Relaxed structures from a DFT study of As on Ga's site at the P core of the Lomer edge dislocation in GaP (F-43m)

They can include metastable forms and reference structures, such as a clean host or a free molecule. Learned potentials proposed many of the starting structures, and made any amorphous part.

The defect in the dipole's cell (AsGa279P280, charge -2), relaxed in r2SCAN:
560
Lattice="19.1433 -19.3605 -1.9294 19.1434 19.3605 1.9258 0 0 15.4207" pbc="T T T"
Ga 27.394 -6.096 -0.071
Ga 31.307 -6.097 -0.07
Ga 19.187 -17.298 0.003
P 21.2 -15.917 -0.001
P 17.399 -15.844 0.017
Ga 19.664 -11.77 0.001
Ga 23.502 -11.801 -0.008
Ga 15.908 -11.682 0.006
Ga 12.144 -11.524 0.007
P 25.494 -10.453 -0.016
P 21.597 -10.388 -0.003
P 10.206 -10.267 0.006
P 14.074 -10.273 0.005
P 17.819 -10.344 0.002
Ga 8.296 -6.425 0.004
Ga 12.117 -6.425 0.003
Ga 15.867 -6.32 0.003
Ga 19.588 -6.227 0
Ga 23.451 -6.209 -0.005
P 10.206 -5.169 0.001
P 6.462 -5.032 0.002
P 13.951 -5.032 0.001
P 17.648 -4.847 -0.001
P 21.455 -4.83 -0.004
P 25.334 -4.768 -0.015
P 33.367 -4.768 -0.014
P 29.352 -4.615 -0.037
Ga 8.997 -1.196 0
Ga 11.416 -1.196 0
Ga 5.337 -0.792 0
Ga 15.075 -0.792 -0.001
Ga 1.493 -0.711 0.003
Ga 18.921 -0.711 0.001
Ga 22.797 -0.66 0.001
Ga 35.904 -0.659 0.001
Ga 26.659 -0.551 0.022
Ga 32.042 -0.549 0.025
Ga 29.351 -3.161 1.83
P 18.796 -18.647 1.927
Ga 21.406 -14.551 1.926
Ga 17.6 -14.497 1.943
P 23.413 -13.2 1.919
P 19.556 -13.132 1.933
P 15.835 -13.004 1.935
Ga 10.207 -8.977 1.933
Ga 14.066 -8.98 1.933
Ga 17.823 -9.005 1.931
Ga 21.603 -8.998 1.925
Ga 25.499 -9.008 1.906
Ga 29.35 -9.01 1.9
P 8.273 -7.715 1.932
P 12.139 -7.715 1.931
P 15.943 -7.635 1.931
P 19.686 -7.597 1.928
P 23.529 -7.614 1.922
P 27.422 -7.537 1.885
Ga 10.206 -3.888 1.928
Ga 6.578 -3.723 1.929
Ga 13.836 -3.723 1.929
Ga 17.46 -3.487 1.926
Ga 21.282 -3.453 1.923
Ga 25.226 -3.371 1.92
Ga 33.476 -3.371 1.92
P 8.451 -2.435 1.927
P 11.961 -2.436 1.928
P 4.923 -2.132 1.927
P 15.49 -2.132 1.925
P 19.274 -2.066 1.926
P 23.133 -2.031 1.922
P 35.568 -2.03 1.921
P 27.127 -1.913 1.928
P 31.574 -1.913 1.929
Ga 7.867 1.833 1.924
Ga 12.546 1.832 1.924
Ga 3.9 2.015 1.928
Ga 16.514 2.015 1.926
Ga 20.37 2.062 1.931
Ga 27.698 2.546 1.919
Ga 31.002 2.547 1.919
P 10.207 2.986 1.92
P 6 3.331 1.923
P 14.413 3.331 1.922
P 18.357 3.443 1.927
P 22.158 3.516 1.945
P 25.755 3.757 1.939
P 32.945 3.758 1.939
P 29.35 4.098 1.935
Ga 8.273 7.424 1.916
Ga 12.141 7.424 1.916
Ga 16.055 7.559 1.921
Ga 19.893 7.591 1.929
Ga 23.648 7.679 1.932
Ga 27.412 7.836 1.933
P 10.207 8.886 1.911
P 14.063 8.907 1.913
P 17.96 8.972 1.926
P 21.738 9.016 1.929
P 25.482 9.087 1.932
Ga 23.689 13.041 1.929
Ga 19.969 13.133 1.928
Ga 16.106 13.152 1.925
P 18.102 14.53 1.924
P 21.909 14.514 1.927
Ga 24.124 2.147 1.953
Ga 34.577 2.149 1.952
P 21.189 -15.922 3.85
Ga 23.502 -11.801 3.844
P 25.496 -10.451 3.834
Ga 23.458 -6.207 3.85
Ga 27.402 -6.11 3.828
Ga 31.299 -6.111 3.828
P 25.357 -4.773 3.848
P 33.344 -4.773 3.849
P 29.35 -4.625 3.819
Ga 10.207 4.456 3.847
Ga 6.159 4.717 3.849
Ga 14.255 4.717 3.849
P 8.25 5.973 3.844
P 12.163 5.972 3.844
P 16.144 6.16 3.848
Ga 14.058 10.351 3.836
P 12.136 11.822 3.815
Ga 19.173 -17.304 3.855
P 17.373 -15.866 3.862
Ga 19.666 -11.768 3.858
Ga 15.906 -11.68 3.862
Ga 12.143 -11.523 3.865
P 21.598 -10.387 3.853
P 10.206 -10.266 3.863
P 14.073 -10.272 3.861
P 17.818 -10.344 3.859
Ga 8.294 -6.423 3.859
Ga 12.118 -6.423 3.858
Ga 15.871 -6.317 3.857
Ga 19.595 -6.225 3.854
P 10.206 -5.168 3.856
P 6.46 -5.032 3.857
P 13.953 -5.032 3.856
P 17.654 -4.846 3.854
P 21.467 -4.829 3.852
Ga 8.996 -1.195 3.854
Ga 11.417 -1.195 3.855
Ga 5.328 -0.794 3.854
Ga 15.085 -0.794 3.853
Ga 1.473 -0.716 3.856
Ga 18.941 -0.716 3.854
Ga 22.83 -0.673 3.853
Ga 35.871 -0.672 3.853
Ga 26.766 -0.594 3.863
Ga 31.934 -0.593 3.864
P 7.43 0.512 3.851
P 12.983 0.512 3.85
P 3.527 0.665 3.853
P 16.887 0.665 3.852
P 20.762 0.712 3.854
P 24.639 0.797 3.866
P 34.062 0.798 3.865
P 28.228 1.276 3.861
P 30.472 1.277 3.861
Ga 18.151 4.81 3.854
Ga 21.956 4.862 3.871
Ga 25.66 5.077 3.863
Ga 33.04 5.077 3.863
Ga 29.35 5.342 3.863
P 20.001 6.228 3.861
P 23.722 6.356 3.862
P 27.42 6.557 3.863
P 31.28 6.558 3.863
Ga 17.953 10.362 3.854
Ga 21.734 10.356 3.858
Ga 25.491 10.38 3.859
P 16.028 11.746 3.851
P 23.613 11.725 3.857
P 19.87 11.763 3.856
Ga 18.276 15.908 3.851
Ga 22.097 15.873 3.854
P 20.283 17.295 3.853
P 18.794 -18.648 5.783
Ga 21.403 -14.554 5.775
Ga 17.593 -14.506 5.785
P 23.409 -13.206 5.767
P 19.55 -13.138 5.781
P 15.832 -13.006 5.789
Ga 10.206 -8.975 5.789
Ga 14.066 -8.978 5.788
Ga 17.824 -9.003 5.785
Ga 21.605 -8.997 5.78
Ga 25.492 -9.023 5.765
Ga 29.35 -9.028 5.762
P 8.273 -7.713 5.787
P 12.14 -7.713 5.786
P 15.944 -7.634 5.785
P 19.689 -7.595 5.782
P 23.532 -7.613 5.777
P 27.417 -7.562 5.754
Ga 10.206 -3.888 5.784
Ga 6.576 -3.722 5.784
Ga 13.837 -3.722 5.784
Ga 17.464 -3.487 5.782
Ga 21.288 -3.455 5.782
Ga 25.229 -3.382 5.784
Ga 33.471 -3.382 5.784
Ga 29.35 -3.256 5.781
P 8.451 -2.435 5.782
P 11.962 -2.435 5.782
P 4.92 -2.133 5.782
P 15.493 -2.133 5.781
P 19.28 -2.068 5.782
P 23.143 -2.035 5.783
P 35.558 -2.035 5.782
P 27.149 -1.935 5.798
P 31.551 -1.935 5.799
Ga 7.863 1.83 5.777
Ga 12.551 1.83 5.777
Ga 3.891 2.011 5.78
Ga 16.523 2.011 5.779
Ga 20.384 2.056 5.782
Ga 24.165 2.111 5.797
Ga 34.535 2.112 5.796
Ga 27.7 2.548 5.792
Ga 31 2.549 5.792
P 10.207 2.982 5.773
P 5.995 3.328 5.775
P 14.418 3.328 5.775
P 18.368 3.437 5.778
P 22.184 3.494 5.79
P 25.759 3.757 5.792
P 32.941 3.757 5.792
P 29.35 4.099 5.794
Ga 8.273 7.424 5.768
Ga 12.14 7.424 5.768
Ga 16.055 7.559 5.773
Ga 19.891 7.593 5.786
Ga 23.65 7.68 5.789
Ga 27.414 7.837 5.791
P 10.207 8.891 5.759
P 14.061 8.909 5.764
P 17.958 8.974 5.782
P 21.738 9.016 5.786
P 25.483 9.088 5.788
Ga 23.686 13.043 5.784
Ga 19.962 13.136 5.782
Ga 16.099 13.153 5.779
P 18.09 14.531 5.781
P 21.902 14.514 5.782
Ga 19.183 -17.3 7.708
P 17.383 -15.86 7.711
P 21.196 -15.918 7.704
Ga 19.662 -11.772 7.708
Ga 23.494 -11.813 7.694
Ga 15.906 -11.682 7.715
Ga 12.144 -11.523 7.719
P 25.485 -10.474 7.683
P 21.595 -10.391 7.704
P 10.206 -10.267 7.716
P 14.074 -10.272 7.715
P 17.817 -10.345 7.711
Ga 8.294 -6.423 7.714
Ga 12.118 -6.423 7.713
Ga 15.871 -6.317 7.712
Ga 19.594 -6.225 7.71
Ga 23.457 -6.21 7.709
Ga 27.387 -6.14 7.697
Ga 31.313 -6.14 7.697
P 10.206 -5.168 7.712
P 6.46 -5.031 7.712
P 13.953 -5.031 7.712
P 17.654 -4.846 7.71
P 21.467 -4.831 7.711
P 25.356 -4.776 7.713
P 33.344 -4.776 7.713
P 29.35 -4.667 7.713
Ga 8.996 -1.195 7.709
Ga 11.417 -1.195 7.71
Ga 5.327 -0.794 7.709
Ga 15.086 -0.793 7.708
Ga 1.472 -0.717 7.712
Ga 18.942 -0.716 7.71
Ga 22.831 -0.676 7.715
Ga 35.869 -0.676 7.714
Ga 31.913 -0.612 7.75
P 7.429 0.512 7.706
P 12.984 0.512 7.706
P 3.525 0.665 7.709
P 16.887 0.665 7.707
P 20.763 0.712 7.71
P 24.651 0.783 7.726
P 34.049 0.783 7.724
P 28.228 1.271 7.725
P 30.472 1.272 7.725
Ga 10.207 4.453 7.697
Ga 6.157 4.714 7.7
Ga 14.256 4.714 7.7
Ga 18.155 4.805 7.703
Ga 21.963 4.854 7.712
Ga 25.662 5.073 7.722
Ga 33.038 5.074 7.721
Ga 29.35 5.339 7.725
P 8.249 5.968 7.693
P 12.164 5.968 7.693
P 16.149 6.153 7.696
P 20.006 6.223 7.709
P 23.724 6.354 7.715
P 27.42 6.555 7.719
P 31.279 6.555 7.718
Ga 14.065 10.337 7.695
Ga 17.951 10.364 7.709
Ga 21.732 10.358 7.712
Ga 25.49 10.382 7.714
P 16.024 11.747 7.707
P 23.612 11.727 7.712
P 12.139 11.799 7.683
P 19.868 11.765 7.71
Ga 18.269 15.905 7.711
Ga 22.092 15.873 7.71
P 20.276 17.293 7.709
Ga 26.787 -0.613 7.75
P 18.816 -18.64 9.637
Ga 21.406 -14.552 9.632
Ga 17.597 -14.503 9.639
P 23.411 -13.204 9.627
P 19.553 -13.136 9.636
P 15.834 -13.006 9.643
Ga 10.206 -8.977 9.644
Ga 14.066 -8.98 9.642
Ga 17.822 -9.005 9.639
Ga 21.601 -9 9.632
Ga 25.482 -9.045 9.606
P 8.273 -7.714 9.641
P 12.139 -7.714 9.641
P 15.943 -7.635 9.639
P 19.685 -7.598 9.636
P 23.528 -7.622 9.63
P 27.394 -7.606 9.598
Ga 10.206 -3.888 9.639
Ga 6.577 -3.722 9.639
Ga 13.836 -3.722 9.639
Ga 17.46 -3.487 9.638
Ga 21.281 -3.455 9.641
P 8.451 -2.434 9.637
P 11.961 -2.435 9.637
P 4.923 -2.132 9.638
P 15.49 -2.131 9.636
P 19.274 -2.066 9.638
P 23.133 -2.036 9.642
P 35.567 -2.035 9.642
Ga 7.866 1.832 9.632
Ga 12.548 1.832 9.631
Ga 3.897 2.014 9.634
Ga 16.517 2.014 9.632
Ga 20.374 2.061 9.635
Ga 24.148 2.122 9.645
Ga 34.552 2.122 9.644
P 10.207 2.985 9.628
P 5.998 3.33 9.63
P 14.415 3.33 9.63
P 18.361 3.441 9.633
P 22.174 3.501 9.638
P 25.759 3.752 9.648
P 32.941 3.752 9.648
Ga 8.271 7.414 9.62
Ga 12.143 7.414 9.62
Ga 16.063 7.547 9.622
Ga 19.894 7.589 9.636
Ga 23.65 7.678 9.642
Ga 27.413 7.837 9.645
P 10.207 8.873 9.614
P 14.072 8.886 9.612
P 17.961 8.969 9.633
P 21.739 9.015 9.638
P 25.482 9.088 9.641
Ga 23.686 13.043 9.639
Ga 19.962 13.135 9.638
Ga 16.099 13.15 9.638
P 18.09 14.53 9.639
P 21.902 14.514 9.638
Ga 25.224 -3.384 9.656
Ga 29.349 -3.364 9.739
Ga 33.477 -3.383 9.656
P 27.146 -1.952 9.682
P 31.553 -1.952 9.682
Ga 27.7 2.539 9.665
Ga 30.999 2.539 9.665
P 29.35 4.092 9.653
P 25.489 -10.463 11.548
Ga 27.451 -6.137 11.497
Ga 31.249 -6.137 11.496
Ga 10.207 10.324 11.538
Ga 14.075 10.315 11.535
P 12.162 11.754 11.527
Ga 19.188 -17.297 11.566
P 17.391 -15.854 11.569
P 21.201 -15.916 11.562
Ga 19.664 -11.771 11.565
Ga 23.499 -11.806 11.555
Ga 15.908 -11.682 11.57
Ga 12.145 -11.524 11.573
P 21.596 -10.389 11.561
P 10.206 -10.268 11.571
P 14.074 -10.273 11.57
P 17.818 -10.345 11.567
Ga 8.295 -6.424 11.569
Ga 12.117 -6.424 11.568
Ga 15.868 -6.319 11.567
Ga 19.589 -6.227 11.563
Ga 23.462 -6.208 11.557
P 10.206 -5.169 11.566
P 6.462 -5.032 11.567
P 13.951 -5.032 11.566
P 17.648 -4.847 11.565
P 21.458 -4.833 11.566
P 25.359 -4.791 11.567
P 33.341 -4.791 11.567
P 29.351 -4.743 11.638
Ga 8.997 -1.195 11.564
Ga 11.416 -1.195 11.564
Ga 5.336 -0.792 11.563
Ga 15.077 -0.791 11.562
Ga 1.49 -0.712 11.565
Ga 18.924 -0.712 11.563
Ga 22.799 -0.666 11.565
Ga 35.901 -0.666 11.564
Ga 26.702 -0.596 11.603
Ga 31.996 -0.595 11.602
P 7.434 0.515 11.561
P 12.978 0.515 11.561
P 3.537 0.669 11.563
P 16.876 0.669 11.562
P 20.741 0.719 11.564
P 24.605 0.81 11.571
P 34.095 0.809 11.57
P 28.223 1.247 11.587
P 30.476 1.248 11.587
Ga 10.207 4.455 11.555
Ga 6.159 4.716 11.558
Ga 14.255 4.716 11.557
Ga 18.151 4.808 11.561
Ga 21.96 4.857 11.567
Ga 25.659 5.073 11.575
Ga 33.04 5.073 11.575
Ga 29.35 5.342 11.577
P 8.25 5.97 11.553
P 12.163 5.97 11.553
P 16.146 6.156 11.556
P 20.004 6.224 11.564
P 23.722 6.354 11.57
P 27.419 6.555 11.572
P 31.281 6.556 11.572
Ga 17.955 10.36 11.561
Ga 21.734 10.356 11.566
Ga 25.491 10.381 11.569
P 16.029 11.738 11.56
P 23.614 11.726 11.566
P 19.871 11.762 11.564
Ga 18.276 15.906 11.569
Ga 22.097 15.873 11.566
P 20.282 17.294 11.566
P 27.411 -7.57 13.449
P 18.82 -18.64 13.496
Ga 21.408 -14.55 13.491
Ga 17.599 -14.501 13.499
P 23.413 -13.2 13.486
P 19.555 -13.135 13.494
P 15.835 -13.005 13.498
Ga 10.207 -8.977 13.498
Ga 14.066 -8.98 13.497
Ga 17.823 -9.004 13.495
Ga 21.604 -8.997 13.489
Ga 25.494 -9.02 13.472
Ga 29.35 -9.021 13.474
P 8.273 -7.715 13.497
P 12.139 -7.715 13.496
P 15.943 -7.635 13.495
P 19.686 -7.597 13.492
P 23.529 -7.616 13.486
Ga 10.206 -3.889 13.494
Ga 6.585 -3.724 13.494
Ga 13.828 -3.724 13.494
Ga 17.437 -3.488 13.492
Ga 21.224 -3.453 13.49
Ga 25.1 -3.367 13.481
Ga 33.6 -3.368 13.482
P 8.455 -2.434 13.493
P 11.958 -2.435 13.493
P 4.937 -2.13 13.493
P 15.475 -2.13 13.491
P 19.238 -2.062 13.493
P 23.048 -2.028 13.492
P 35.652 -2.026 13.491
Ga 7.868 1.833 13.489
Ga 12.546 1.833 13.488
Ga 3.901 2.016 13.491
Ga 16.513 2.016 13.49
Ga 20.369 2.063 13.493
Ga 24.138 2.133 13.505
Ga 34.563 2.134 13.504
Ga 27.702 2.54 13.51
Ga 30.998 2.54 13.51
P 10.207 2.987 13.485
P 6.001 3.332 13.487
P 14.412 3.332 13.487
P 18.357 3.444 13.491
P 22.166 3.506 13.497
P 25.759 3.753 13.502
P 32.941 3.753 13.501
P 29.35 4.096 13.502
Ga 8.272 7.421 13.479
Ga 12.141 7.421 13.479
Ga 16.058 7.554 13.484
Ga 19.893 7.59 13.493
Ga 23.649 7.678 13.497
Ga 27.412 7.836 13.499
P 10.207 8.882 13.476
P 14.068 8.897 13.477
P 17.96 8.971 13.49
P 21.738 9.016 13.494
P 25.482 9.087 13.496
Ga 23.689 13.041 13.493
Ga 19.967 13.133 13.491
Ga 16.095 13.153 13.486
P 18.098 14.527 13.494
P 21.908 14.514 13.493
P 26.879 -1.867 13.557
P 31.823 -1.864 13.56
As 29.359 -2.575 14.017
P 7.435 0.515 15.418
P 12.978 0.515 15.417
P 3.539 0.669 15.421
P 16.874 0.669 15.419
P 20.737 0.72 15.423
P 28.224 1.249 15.428
P 30.476 1.249 15.428
Ga 10.207 4.457 15.413
Ga 6.16 4.718 15.415
Ga 14.254 4.717 15.415
Ga 18.149 4.81 15.419
Ga 21.958 4.859 15.427
Ga 25.658 5.073 15.429
Ga 33.042 5.074 15.428
Ga 29.35 5.343 15.428
P 8.25 5.973 15.41
P 12.163 5.973 15.41
P 16.143 6.159 15.415
P 20.002 6.226 15.422
P 23.721 6.355 15.425
P 27.418 6.555 15.427
P 31.282 6.556 15.427
Ga 14.063 10.34 15.401
Ga 17.953 10.363 15.418
Ga 21.733 10.356 15.422
Ga 25.49 10.38 15.424
P 16.027 11.745 15.415
P 23.613 11.726 15.422
P 12.146 11.79 15.378
P 19.87 11.763 15.42
Ga 18.332 15.908 15.419
Ga 22.119 15.872 15.42
P 20.318 17.299 15.42
P 24.575 0.844 15.458
P 34.127 0.846 15.457
